Calculated properties

Si0.5Ge0.5(100) slab with one Si-bound OH and one Ge-bound H per dimer, alternating between the two sides of the row, surface O atom (bonded to H and Si, and to Hf of the adsorbate; donating an H bond to O; 0.2 Å above the adsorbate-free surface's top heavy atom) beside intact adsorbed Hf(NMe2)4, surface coverage 0.82 nm⁻²; r²SCAN on r²SCAN+rVV10 geometries (remark: one random arrangement of the alloy; at best metastable, as a reacted form is lower); initial-state Bader charge of O (no core hole): -1.46 e; Bader charge of O with the core hole (hole charge included): -0.93 e
amorphous In-Ga-O with In:Ga = 2:1, Ga atom (bonded to 4 O at 1.81 to 1.90 Å), defect-free quenched configuration #6; HSE06 on r²SCAN geometries (remark: such values missed their lab check; a learned potential made the glass); ⁷¹Ga quadrupole coupling constant (C_Q): 20.1 MHz
gaseous Zn(iBu), name: isobutylzinc; binary-encounter-Bethe (BEB) theory on G0W0 levels//ωB97X-D3(BJ) (remark: this method missed its lab check); σ_max (total electron-impact ionization): 15.3 Å²
Mn_5 cluster supported on a MoSe2 monolayer, energetically best mounded or standing shape; r²SCAN+rVV10 (remark: its magnetic state differs between methods); closest Mn···Mn contact within the cluster: 2.55 angstrom; shortest interatomic distance to Se in the surface: 2.52 angstrom; Bader net charge on the supported cluster (positive = electron-deficient): 1.76 e; total Hirshfeld spin moment of the cluster: 13.1 Bohr magnetons; adhesion energy of the cluster to the support, without cluster relaxation energy (positive = attractive): 2.90 eV
Pca2₁ Hf0.5Zr0.5O2:N (3.12% anion-site substitution, 1.56% of O sites vacant for charge compensation), (001) film with εxx = εyy = -2% in the film plane, one Hf16Zr16O61N2 SQS supercell, homogeneous reversal, former spacer layers carrying the polarization afterwards and former polar layers acting as spacers; r²SCAN (remark: not checked against measurements); polarisation switching barrier: 69.8 meV per formula unit; E_reversed − E_initial (dopants fixed in place): 39.9 meV per formula unit; ferroelectric polarization Ps along c, half of the total reversal 2P_s: 56.0 μC/cm2
Al(CH3)2 adsorbed on Al-terminated Al3Ta(110) precovered with 17.9 Ta per nm², in-plane cell area 1.4 nm²; rev-vdW-DF2; shortest interfacial Al–Ta bond, adsorbate Al to surface Ta: 2.63 angstrom; shortest interfacial C–Ta bond, adsorbate C to surface Ta: 2.53 angstrom; shortest interfacial H–Ta bond, adsorbate H to surface Ta: 2.19 angstrom; d_max(Al-C) within the adsorbate: 2.15 angstrom; d_max(C-H) within the adsorbate: 1.14 angstrom
Pbcn-HfO2 containing 3.12 at.% Sc (cation basis) and 1.56 at.% H (anion basis), relaxed lattice parameters and positions (zero stress), one Hf31ScO63H SQS, no configurational averaging; HSE06 on r²SCAN+rVV10 geometries (remark: not checked against measurements); highest occupied energy level vs. that of the polar Pca2_1 polymorph, aligned on the anions: -0.35 eV; conduction-band offset relative to the polar Pca21 phase (anion-aligned): 0.08 eV
Mo in place of one Ti atom 1.1 Å below the Si/Ti-terminated Ti5Si3(0001) surface; rev-vdW-DF2 (remark: this method missed its lab check on pure metals); formation energy of substitutional Mo on the Ti site (referenced to the elemental solids): 0.34 eV; segregation energy relative to the equivalent site 3.8 Å below the surface (negative if this site is favored): 0.10 eV
C2H5SH* on clean GaSb(110), molecularly adsorbed at 0.63 per nm²; rev-vdW-DF2//r²SCAN+rVV10 (remark: the same calculation in r2SCAN+rVV10 missed its lab check); adsorbate binding energy Eb (more negative = stronger binding): -0.82 eV
a bilayer of MoSiGeN4 (N-Ge-N-Mo-N-Si-N from the bottom) on WSi2N4 midway between AbBcBbA BaAcAaB and AbBcBbA CbBaBbC stacking, sites lettered from the bottom, anions in capitals, strained to a common lattice; rev-vdW-DF2 (remark: not checked against measurements); E_rel (reference: AbBcBbA BaAcAaB stacking): 29.79 meV per unit cell; perpendicular distance between facing atomic planes of neighbouring layers: 3.037 angstrom; Δφ (electrostatic potential in vacuum, above minus below): 573.2 mV
tetragonal (P4mm) PbZr0.5Ti0.5O3(001) sandwiched between short-circuited Cr(001) electrodes, 17 cation planes thick, ending in (Zr,Ti)O2, ordered alloy, bcc Cr strained to fit the film, abrupt single-domain model; RPBE on r²SCAN+rVV10 geometries (remark: the same calculation in r2SCAN+rVV10 missed its lab check; carriers spilled into the film in r2SCAN+rVV10, so barriers and fields reflect a pinned band edge, not the interface; includes any change in the interface's bonding); change in electron Schottky barrier height on polarization reversal (P away from minus toward the electrode): 0.62 eV
amorphous Ga-Zn-O with Ga:Zn = 5:1, O atom (of a hydroxyl; neighbours Ga at 1.92 Å (which has 5 O), Ga at 1.95 Å (4 O); H at 0.989 Å; 0.99 Å from the defect) at interstitial H (charge +1; as a hydroxyl; nearest metals Ga at 2.4 Å, Ga at 2.4 Å, Ga at 2.4 Å, Ga at 2.5 Å and Ga at 2.9 Å); LAK with a full core hole on r²SCAN geometries (remark: such values missed their lab check; a learned potential made the glass); defect-induced shift of the same atom's O K-edge onset: 2.05 eV; ΔE_centroid (O K-edge XAS, relative to the same atom without the defect): 0.77 eV
elementary step Ru(dmbd)(CO)3* → Ru(CH3C(CH2)C(CH2)CH2)(CO)3* + H* on NH-precovered Ru(10-15) (5.9 NH/nm²), 1.69 nm² cell, dmbd: 2,3-dimethylbutadiene; harmonic transition-state theory on optB88-vdW//rev-vdW-DF2 (remark: the same calculation in rev-vdW-DF2 missed its lab check on clean surfaces' barriers; the layer rearranges into a higher form than its reference, and a lower one may exist; an adsorbed state may be short-lived; the barrier may be far too high, as the path may not begin at the reactant's lowest pose; the search may have missed a lower arrangement of the layer; may be too fast, as any rise to the separated fragments isn't counted; further bonds break past the saddle); lg(k_fwd/s⁻¹) at 200 °C: 8.9; lg(k_fwd/s⁻¹) at 300 °C: 9.6; lg(k_fwd/s⁻¹) at 400 °C: 10.0
*Rh(CH2CHCH2)3 + *O → *Rh(CH2CHCH2)2 + *CH2CHCH2O on Rh(111); harmonic transition-state theory on RPBE//rev-vdW-DF2 (remark: a lower path, on which other bonds change too, may exist; the barrier may be far too high, as the path may not begin at the reactant's lowest pose; only an estimate, as no saddle converged); log10 k_fwd (s⁻¹ per site, unit coverages) at 200 °C: 12.7; log10 k_fwd (s⁻¹ per site, unit coverages) at 300 °C: 12.7; log10 k_fwd (s⁻¹ per site, unit coverages) at 400 °C: 12.8
Al2SbAs (P-4m2), interstitial B, an ordered alloy, with the pure elements as reservoirs; r²SCAN+rVV10 with HSE06 band edges (remark: a lower state may be missing; not checked against measurements); ΔHf (EF = E_VBM + Eg/2): 3.49 eV; lowest-formation-energy charge state at midgap: 0.00 e
Pca2₁ HfO2 with La on 6.25% and P on 6.25% of the cation sites, mechanically free, single Hf28La2P2O64 SQS, monodomain, long axis as 1, polarization as 3, sign of P taken from the fluorite reference; r²SCAN (remark: not checked against measurements); elastic constant C44: 58 GPa; elastic constant C55: 36 GPa; elastic constant C66: 74 GPa